Relaxed structures from a DFT study of Ta substituting for Si at the Σ11 (113)[1-10] symmetric tilt grain boundary in fluorite NiSi2

They can include metastable forms and reference structures, such as a clean host or a free molecule. Learned potentials proposed many of the starting structures, and made any amorphous part.

A periodic cell (42 Ni and 84 Si atoms), relaxed in r2SCAN with the first 21 atoms held:
126
Lattice="5.7128 -6.3158 0 5.7128 6.3158 0 0 0 23.3645" pbc="T T T"
Si 3.197 -3.366 0
Si 7.006 -3.366 0
Si 5.135 -1.866 0
Si 8.944 -1.866 0
Ni 1.745 0.496 0
Ni 5.553 0.496 0
Ni 9.362 0.496 0
Si 5.102 2.95 0
Si 7.039 4.45 0
Si 3.672 -0.09 1.33
Si 7.48 -0.09 1.33
Si 11.289 -0.09 1.33
Ni 3.865 -2.356 1.942
Ni 7.674 -2.356 1.942
Ni 5.769 3.96 1.942
Ni 3.865 -2.356 21.422
Ni 7.674 -2.356 21.422
Ni 5.769 3.96 21.422
Si 3.672 -0.09 22.034
Si 7.48 -0.09 22.034
Si 11.289 -0.09 22.034
Si 1.853 1.626 2.085
Si 5.662 1.625 2.084
Si 9.47 1.625 2.084
Si 5.74 -2.88 3.039
Si 3.837 3.45 3.066
Si 7.638 3.444 3.071
Ni 5.673 -5.227 3.33
Ni 3.772 1.092 3.337
Ni 7.585 1.091 3.336
Si 3.773 -1.172 3.854
Si 7.613 -1.175 3.861
Si 5.695 5.136 3.864
Si 1.868 0.536 4.543
Si 9.492 0.539 4.567
Si 5.685 0.553 4.554
Ni 5.687 -1.705 5.093
Ni 9.52 -1.693 5.144
Ni 1.867 -1.705 5.158
Si 5.687 -4.013 5.32
Si 3.785 2.316 5.334
Si 7.591 2.292 5.343
Si 3.795 -2.284 6.285
Si 7.601 -2.286 6.299
Si 5.673 4.075 6.41
Ni 1.883 1.728 6.478
Ni 9.508 1.716 6.52
Ni 5.682 1.753 6.51
Si 1.858 -0.525 7.139
Si 5.666 -0.512 7.055
Si 9.495 -0.55 7.193
Si 3.774 1.156 7.734
Si 5.742 -5.084 7.768
Si 7.552 1.183 7.789
Ni 7.497 -1.09 8.239
Ni 3.811 -1.105 8.287
Ni 5.722 5.285 8.443
Si 3.722 -3.424 8.538
Si 7.569 -3.414 8.621
Si 5.571 2.884 8.673
Si 1.989 -1.657 9.585
Si 5.736 -1.646 9.567
Ni 5.555 -3.933 9.718
Ni 3.666 2.122 9.701
Ni 7.56 2.36 9.705
Si 10.138 0.401 9.85
Si 7.775 0.035 10.252
Si 3.923 -0.04 10.388
Si 5.673 5.049 10.913
Si 4.62 3.046 11.5
Si 2.47 1.797 11.643
Si 6.37 -2.973 11.677
Ni 5.915 -0.628 11.707
Si 6.456 1.657 11.668
Si 8.237 3.337 11.695
Si 4.415 -4.333 11.838
Ni 2.066 -0.642 11.774
Ni 9.572 -0.256 11.947
Si 3.965 0.044 13.014
Si 0.185 0.11 13.068
Si 7.697 0.062 13.136
Ni 3.813 2.347 13.555
Ni 5.713 -3.956 13.684
Ni 7.576 2.33 13.664
Si 5.788 -1.65 13.818
Si 9.568 -1.656 13.793
Si 1.968 -1.683 13.853
Si 7.658 -3.438 14.736
Si 5.697 2.892 14.738
Si 3.804 -3.443 14.761
Ni 3.864 -1.092 15.06
Ni 7.646 -1.114 15.116
Ni 5.762 5.222 15.066
Si 3.829 1.186 15.515
Si 5.735 -5.143 15.585
Si 7.628 1.164 15.579
Si 1.948 -0.538 16.269
Si 5.738 -0.541 16.29
Si 9.561 -0.547 16.262
Ni 1.928 1.712 16.826
Ni 5.71 1.72 16.824
Ni 9.525 1.714 16.839
Si 3.838 -2.296 17.058
Si 7.64 -2.308 17.078
Si 5.736 4.021 17.056
Si 5.724 -4.029 18.013
Si 3.815 2.29 18.018
Si 7.617 2.289 18.017
Ni 1.929 -1.722 18.234
Ni 9.548 -1.719 18.239
Ni 5.731 -1.727 18.254
Si 1.906 0.529 18.798
Si 5.705 0.531 18.796
Si 9.516 0.53 18.803
Si 3.819 -1.184 19.51
Si 7.632 -1.185 19.508
Si 5.729 5.131 19.506
Ni 5.704 -5.232 20.012
Ni 3.796 1.085 20.019
Ni 7.599 1.084 20.017
Si 5.746 -2.886 20.317
Si 3.842 3.433 20.312
Si 7.649 3.433 20.309
Si 1.87 1.626 21.275
Si 5.676 1.626 21.278
Si 9.486 1.625 21.272

A slab (42 Ni, 83 Si and 1 Ta atoms), relaxed in r2SCAN with the first 21 atoms held:
126
Lattice="5.7128 -6.3158 0 5.7128 6.3158 0 0 0 35.05" pbc="T T F"
Ni 3.911 -2.376 16.39
Ni 7.72 -2.376 16.39
Ni 5.816 3.94 16.39
Si 3.719 -0.104 16.989
Si 7.528 -0.104 16.989
Si 5.624 6.212 16.989
Si 3.239 -3.394 18.323
Si 7.047 -3.394 18.323
Si 5.179 -1.893 18.329
Si 8.988 -1.893 18.329
Ni 1.791 0.472 18.328
Ni 5.599 0.472 18.328
Ni 9.408 0.472 18.328
Si 5.143 2.922 18.323
Si 7.084 4.423 18.329
Si 3.718 -0.099 19.673
Si 7.527 -0.099 19.673
Si 5.623 6.217 19.673
Ni 3.9 -2.373 20.252
Ni 7.709 -2.373 20.252
Ni 5.804 3.943 20.252
Si 5.398 -2.675 6.45
Si 7.449 3.409 6.476
Ni 1.851 -0.653 6.882
Ni 5.632 -0.466 6.942
Ni 9.466 -0.26 7.028
Si 1.931 1.57 7.043
Si 9.437 2.009 6.984
Si 5.739 1.846 7.226
Ta 7.721 -2.283 7.393
Si 5.745 -6.199 7.931
Si 3.739 0.045 7.936
Si 7.522 0.238 7.922
Ni 5.778 -3.921 8.542
Ni 3.85 2.324 8.527
Ni 7.688 2.369 8.642
Si 1.933 -1.687 8.84
Si 9.726 -1.664 8.779
Si 5.639 -1.618 8.863
Si 7.683 -3.458 9.74
Si 3.874 -3.408 9.708
Si 5.737 2.907 9.688
Ni 7.648 -1.118 9.988
Ni 3.824 -1.086 10.073
Ni 5.772 5.235 10.056
Si 5.74 -5.132 10.467
Si 7.669 1.145 10.518
Si 3.848 1.174 10.48
Si 9.551 -0.563 11.211
Si 5.763 -0.546 11.231
Si 1.939 -0.552 11.258
Ni 1.931 1.717 11.74
Ni 5.75 1.725 11.736
Ni 9.566 1.711 11.755
Si 3.848 -2.299 12.047
Si 7.663 -2.283 12.014
Si 5.76 4.029 12.042
Si 5.749 -4.031 12.96
Si 3.84 2.282 12.951
Si 7.655 2.283 12.955
Ni 1.949 -1.731 13.223
Ni 5.764 -1.721 13.2
Ni 9.558 -1.726 13.198
Si 1.937 0.526 13.742
Si 5.746 0.535 13.736
Si 9.557 0.527 13.74
Si 3.854 -1.199 14.481
Si 7.659 -1.197 14.48
Si 5.749 5.114 14.48
Ni 5.744 -5.241 14.958
Ni 3.834 1.08 14.953
Ni 7.643 1.078 14.957
Si 5.789 -2.889 15.269
Si 3.881 3.427 15.268
Si 7.692 3.423 15.279
Si 1.91 1.607 16.237
Si 5.718 1.609 16.232
Si 9.527 1.607 16.231
Si 1.895 1.614 20.427
Si 5.703 1.614 20.427
Si 9.513 1.614 20.426
Si 5.775 -2.888 21.382
Si 3.871 3.428 21.382
Si 7.679 3.428 21.381
Ni 5.723 -5.227 21.699
Ni 3.818 1.089 21.699
Ni 7.627 1.089 21.698
Si 3.833 -1.188 22.165
Si 7.641 -1.188 22.165
Si 5.736 5.128 22.164
Si 1.921 0.549 22.94
Si 5.729 0.548 22.94
Si 9.538 0.549 22.94
Ni 1.93 -1.716 23.413
Ni 5.739 -1.716 23.414
Ni 9.547 -1.716 23.413
Si 5.726 -4.016 23.711
Si 3.822 2.3 23.711
Si 7.631 2.3 23.711
Si 3.834 -2.265 24.616
Si 7.643 -2.265 24.617
Si 5.738 4.051 24.616
Ni 1.918 1.759 24.918
Ni 5.727 1.759 24.918
Ni 9.535 1.76 24.918
Si 1.93 -0.529 25.398
Si 5.738 -0.529 25.399
Si 9.547 -0.529 25.398
Si 5.728 -5.104 26.185
Si 3.824 1.212 26.185
Si 7.632 1.212 26.185
Ni 3.834 -1.062 26.528
Ni 7.643 -1.062 26.529
Ni 5.738 5.253 26.528
Si 3.832 -3.353 27.045
Si 7.641 -3.353 27.045
Si 5.736 2.963 27.045
Si 1.925 -1.544 27.978
Si 5.734 -1.544 27.977
Si 9.543 -1.544 27.978
Ni 5.735 -3.908 28.075
Ni 3.832 2.409 28.075
Ni 7.64 2.409 28.076
Si 5.74 -6.203 28.563
Si 3.836 0.113 28.563
Si 7.644 0.113 28.563

A slab (42 Ni, 83 Si and 1 Ta atoms), relaxed in r2SCAN with the first 21 atoms held:
126
Lattice="5.7128 -6.3158 0 5.7128 6.3158 0 0 0 35.05" pbc="T T F"
Ni 3.911 -2.376 16.39
Ni 7.72 -2.376 16.39
Ni 5.816 3.94 16.39
Si 3.719 -0.104 16.989
Si 7.528 -0.104 16.989
Si 5.624 6.212 16.989
Si 3.239 -3.394 18.323
Si 7.047 -3.394 18.323
Si 5.179 -1.893 18.329
Si 8.988 -1.893 18.329
Ni 1.791 0.472 18.328
Ni 5.599 0.472 18.328
Ni 9.408 0.472 18.328
Si 5.143 2.922 18.323
Si 7.084 4.423 18.329
Si 3.718 -0.099 19.673
Si 7.527 -0.099 19.673
Si 5.623 6.217 19.673
Ni 3.9 -2.373 20.252
Ni 7.709 -2.373 20.252
Ni 5.804 3.943 20.252
Si 5.751 -2.813 6.495
Si 3.847 3.503 6.496
Si 7.655 3.502 6.496
Ni 1.943 -0.481 6.909
Ni 5.752 -0.481 6.909
Ni 9.56 -0.481 6.909
Si 1.937 1.877 7.084
Si 5.746 1.877 7.084
Si 9.554 1.877 7.084
Si 5.752 -6.228 7.938
Si 3.848 0.087 7.939
Si 7.656 0.087 7.939
Ni 5.746 -3.956 8.575
Ni 3.842 2.36 8.575
Ni 7.651 2.36 8.575
Si 1.941 -1.659 8.811
Si 5.749 -1.659 8.81
Si 9.558 -1.659 8.811
Si 3.842 -3.404 9.694
Si 7.651 -3.404 9.694
Si 5.747 2.912 9.694
Ni 3.846 -1.089 10.037
Ni 7.655 -1.089 10.038
Ni 5.75 5.227 10.037
Si 5.742 -5.141 10.488
Si 3.838 1.174 10.488
Si 7.646 1.174 10.488
Si 1.942 -0.55 11.232
Si 5.75 -0.55 11.232
Si 9.559 -0.55 11.232
Ni 1.931 1.725 11.745
Ni 5.74 1.725 11.745
Ni 9.548 1.725 11.745
Si 3.851 -2.285 12.031
Si 7.659 -2.285 12.031
Si 5.755 4.031 12.03
Si 5.74 -4.031 12.956
Si 3.836 2.285 12.956
Si 7.645 2.284 12.957
Ni 1.946 -1.725 13.212
Ni 5.755 -1.724 13.213
Ni 9.564 -1.724 13.213
Si 1.932 0.534 13.732
Si 5.74 0.534 13.732
Si 9.549 0.534 13.732
Si 3.847 -1.197 14.479
Si 7.656 -1.197 14.479
Si 5.752 5.119 14.479
Ni 5.734 -5.24 14.957
Ni 3.829 1.077 14.958
Ni 7.638 1.076 14.959
Si 5.787 -2.893 15.27
Si 3.883 3.423 15.27
Si 7.692 3.423 15.269
Si 1.904 1.606 16.232
Si 5.713 1.606 16.232
Si 9.523 1.607 16.231
Si 1.891 1.614 20.423
Si 5.693 1.612 20.422
Si 9.517 1.611 20.418
Si 5.776 -2.887 21.388
Si 3.866 3.413 21.41
Si 7.682 3.427 21.37
Ni 5.722 -5.229 21.702
Ni 3.806 1.087 21.686
Ni 7.624 1.086 21.669
Si 3.847 -1.185 22.163
Si 7.636 -1.192 22.171
Si 5.742 5.126 22.168
Si 5.714 0.545 22.927
Si 9.521 0.541 22.914
Si 1.929 0.565 22.959
Ni 1.957 -1.723 23.407
Ni 5.745 -1.727 23.43
Ni 9.54 -1.711 23.418
Si 5.712 -4.023 23.714
Si 7.624 2.287 23.671
Si 3.81 2.269 23.768
Si 7.648 -2.278 24.63
Si 5.745 4.027 24.576
Si 3.845 -2.289 24.655
Ni 9.484 1.729 24.89
Ni 1.858 1.766 24.937
Ni 5.77 1.752 24.855
Si 2.039 -0.532 25.334
Si 9.548 -0.55 25.406
Si 5.71 -0.523 25.428
Si 5.64 -5.111 26.091
Si 7.577 1.142 26.14
Ni 5.793 5.262 26.472
Ni 3.867 -1.166 26.64
Ni 7.68 -1.091 26.595
Si 5.642 2.943 26.895
Si 3.7 -3.491 27.058
Si 7.697 -3.322 27.067
Ta 2.072 0.547 27.64
Si 5.778 -1.722 27.803
Si 9.603 -1.562 27.872
Ni 5.665 -3.971 28.011
Si 1.788 -1.889 28
Ni 7.433 2.235 28.073
Ni 3.89 2.519 28.135
Si 4.561 0.383 28.271
Si 11.122 0.139 28.557
Si 7.132 0.068 28.688

A slab (42 Ni and 84 Si atoms), relaxed in r2SCAN with the first 21 atoms held:
126
Lattice="5.7128 -6.3158 0 5.7128 6.3158 0 0 0 35.05" pbc="T T F"
Ni 3.911 -2.376 16.39
Ni 7.72 -2.376 16.39
Ni 5.816 3.94 16.39
Si 3.719 -0.104 16.989
Si 7.528 -0.104 16.989
Si 5.624 6.212 16.989
Si 3.239 -3.394 18.323
Si 7.047 -3.394 18.323
Si 5.179 -1.893 18.329
Si 8.988 -1.893 18.329
Ni 1.791 0.472 18.328
Ni 5.599 0.472 18.328
Ni 9.408 0.472 18.328
Si 5.143 2.922 18.323
Si 7.084 4.423 18.329
Si 3.718 -0.099 19.673
Si 7.527 -0.099 19.673
Si 5.623 6.217 19.673
Ni 3.9 -2.373 20.252
Ni 7.709 -2.373 20.252
Ni 5.804 3.943 20.252
Si 5.75 -2.814 6.494
Si 3.846 3.502 6.494
Si 7.655 3.501 6.494
Ni 1.942 -0.482 6.907
Ni 5.751 -0.482 6.907
Ni 9.559 -0.482 6.907
Si 1.936 1.875 7.082
Si 5.745 1.875 7.082
Si 9.553 1.875 7.082
Si 5.752 -6.23 7.937
Si 3.847 0.086 7.937
Si 7.656 0.086 7.938
Ni 5.746 -3.957 8.574
Ni 3.842 2.358 8.573
Ni 7.65 2.359 8.574
Si 1.94 -1.66 8.809
Si 5.749 -1.66 8.809
Si 9.558 -1.66 8.809
Si 3.842 -3.405 9.693
Si 7.651 -3.405 9.693
Si 5.746 2.911 9.693
Ni 3.846 -1.09 10.036
Ni 7.654 -1.089 10.036
Ni 5.75 5.226 10.036
Si 5.742 -5.142 10.487
Si 3.838 1.174 10.487
Si 7.646 1.174 10.487
Si 1.941 -0.551 11.231
Si 5.75 -0.551 11.231
Si 9.559 -0.551 11.231
Ni 1.931 1.724 11.744
Ni 5.739 1.724 11.745
Ni 9.548 1.724 11.744
Si 3.85 -2.286 12.03
Si 7.658 -2.286 12.03
Si 5.755 4.03 12.029
Si 5.74 -4.032 12.955
Si 3.835 2.284 12.956
Si 7.644 2.283 12.956
Ni 1.946 -1.726 13.212
Ni 5.755 -1.725 13.212
Ni 9.563 -1.726 13.211
Si 1.932 0.533 13.731
Si 5.74 0.533 13.732
Si 9.549 0.532 13.731
Si 3.847 -1.197 14.478
Si 7.656 -1.198 14.478
Si 5.751 5.118 14.478
Ni 5.734 -5.241 14.956
Ni 3.829 1.076 14.958
Ni 7.638 1.075 14.959
Si 5.787 -2.894 15.269
Si 3.883 3.422 15.269
Si 7.691 3.422 15.269
Si 1.904 1.606 16.231
Si 5.713 1.608 16.232
Si 9.523 1.608 16.231
Si 1.902 1.616 20.427
Si 5.697 1.614 20.426
Si 9.526 1.614 20.423
Si 5.773 -2.905 21.38
Si 3.869 3.401 21.392
Si 7.677 3.432 21.385
Ni 5.742 -5.236 21.7
Ni 3.815 1.08 21.693
Ni 7.629 1.089 21.667
Si 3.822 -1.188 22.173
Si 7.624 -1.186 22.165
Si 5.742 5.12 22.169
Si 5.723 0.538 22.938
Si 9.535 0.532 22.906
Si 1.939 0.549 22.975
Ni 1.929 -1.72 23.433
Ni 5.723 -1.738 23.414
Ni 9.538 -1.726 23.385
Si 5.736 -4.036 23.716
Si 7.638 2.288 23.678
Si 3.803 2.264 23.769
Si 3.833 -2.292 24.638
Si 7.637 -2.336 24.554
Si 5.702 4.037 24.605
Ni 9.537 1.719 24.867
Ni 5.759 1.772 24.86
Ni 1.87 1.709 24.979
Si 1.899 -0.59 25.441
Si 5.589 -0.47 25.433
Si 9.532 -0.548 25.372
Si 7.61 1.189 26.096
Si 5.693 -5.155 26.204
Ni 7.589 -1.052 26.37
Ni 3.788 -1.222 26.642
Ni 5.646 5.203 26.593
Si 5.652 2.873 26.923
Si 3.797 -3.51 27.012
Si 7.642 -3.27 26.992
Si 2.924 0.705 27.414
Si 1.827 -1.763 27.848
Si 5.779 -1.6 27.83
Si 9.4 -1.536 27.868
Ni 5.754 -3.891 28.069
Ni 7.552 2.257 28.075
Ni 3.827 2.55 28.194
Si 7.518 -0.009 28.492
Si 0.647 0.231 28.535
Si 5.642 1.776 29.192

A slab (42 Ni, 83 Si and 1 Ta atoms), relaxed in r2SCAN with the first 21 atoms held:
126
Lattice="5.7128 -6.3158 0 5.7128 6.3158 0 0 0 35.05" pbc="T T F"
Ni 3.911 -2.376 16.39
Ni 7.72 -2.376 16.39
Ni 5.816 3.94 16.39
Si 3.719 -0.104 16.989
Si 7.528 -0.104 16.989
Si 5.624 6.212 16.989
Si 3.239 -3.394 18.323
Si 7.047 -3.394 18.323
Si 5.179 -1.893 18.329
Si 8.988 -1.893 18.329
Ni 1.791 0.472 18.328
Ni 5.599 0.472 18.328
Ni 9.408 0.472 18.328
Si 5.143 2.922 18.323
Si 7.084 4.423 18.329
Si 3.718 -0.099 19.673
Si 7.527 -0.099 19.673
Si 5.623 6.217 19.673
Ni 3.9 -2.373 20.252
Ni 7.709 -2.373 20.252
Ni 5.804 3.943 20.252
Si 5.632 -2.786 6.51
Si 3.978 3.531 6.505
Si 7.66 3.453 6.51
Ni 1.947 -0.593 6.904
Ni 5.743 -0.466 6.909
Ni 9.577 -0.466 6.907
Ta 1.946 1.899 6.994
Si 5.779 1.876 7.11
Si 9.531 1.877 7.113
Si 0.078 0.084 7.913
Si 3.816 0.087 7.915
Si 7.661 0.046 7.967
Ni 5.735 -3.964 8.577
Ni 7.655 2.309 8.605
Ni 3.863 2.355 8.576
Si 1.945 -1.714 8.832
Si 5.756 -1.66 8.802
Si 9.562 -1.66 8.802
Si 3.839 -3.419 9.711
Si 7.655 -3.425 9.659
Si 5.758 2.9 9.71
Ni 3.858 -1.092 10.025
Ni 5.746 5.224 10.026
Ni 7.66 -1.118 10.05
Si 5.73 -5.147 10.499
Si 7.651 1.143 10.516
Si 3.86 1.169 10.497
Si 5.755 -0.555 11.237
Si 9.562 -0.556 11.239
Si 1.945 -0.55 11.212
Ni 1.936 1.719 11.73
Ni 5.752 1.718 11.767
Ni 9.545 1.717 11.767
Si 3.855 -2.291 12.026
Si 7.664 -2.299 12.034
Si 5.757 4.025 12.027
Si 5.747 -4.036 12.955
Si 3.836 2.28 12.954
Si 7.648 2.282 12.969
Ni 1.95 -1.723 13.197
Ni 5.758 -1.73 13.212
Ni 9.568 -1.73 13.214
Si 1.935 0.533 13.725
Si 5.745 0.526 13.743
Si 9.551 0.527 13.744
Si 3.847 -1.2 14.477
Si 7.658 -1.2 14.478
Si 5.757 5.116 14.478
Ni 5.742 -5.241 14.958
Ni 3.829 1.074 14.957
Ni 7.641 1.073 14.968
Si 5.789 -2.894 15.271
Si 3.882 3.421 15.272
Si 7.691 3.425 15.267
Si 1.908 1.608 16.233
Si 5.714 1.607 16.234
Si 9.528 1.607 16.234
Si 1.895 1.613 20.427
Si 5.703 1.613 20.427
Si 9.512 1.613 20.427
Si 5.775 -2.889 21.382
Si 3.871 3.427 21.382
Si 7.679 3.426 21.382
Ni 5.723 -5.227 21.7
Ni 3.818 1.088 21.7
Ni 7.627 1.088 21.7
Si 3.832 -1.189 22.165
Si 7.64 -1.189 22.165
Si 5.736 5.127 22.165
Si 1.921 0.547 22.94
Si 5.729 0.547 22.94
Si 9.538 0.547 22.94
Ni 1.93 -1.717 23.414
Ni 5.738 -1.718 23.414
Ni 9.547 -1.717 23.414
Si 5.726 -4.017 23.712
Si 3.822 2.299 23.712
Si 7.63 2.299 23.712
Si 3.834 -2.267 24.616
Si 7.642 -2.267 24.616
Si 5.738 4.049 24.616
Ni 1.918 1.758 24.919
Ni 5.726 1.758 24.918
Ni 9.535 1.758 24.918
Si 1.93 -0.531 25.399
Si 5.738 -0.531 25.399
Si 9.547 -0.531 25.399
Si 5.728 -5.106 26.185
Si 3.824 1.21 26.185
Si 7.632 1.21 26.185
Ni 3.834 -1.064 26.528
Ni 7.643 -1.064 26.528
Ni 5.738 5.252 26.528
Si 3.832 -3.355 27.045
Si 7.64 -3.355 27.045
Si 5.736 2.961 27.045
Si 1.925 -1.547 27.978
Si 5.734 -1.547 27.979
Si 9.542 -1.547 27.979
Ni 5.735 -3.909 28.076
Ni 3.831 2.406 28.076
Ni 7.639 2.406 28.075
Si 5.74 -6.205 28.563
Si 3.835 0.111 28.563
Si 7.644 0.111 28.563
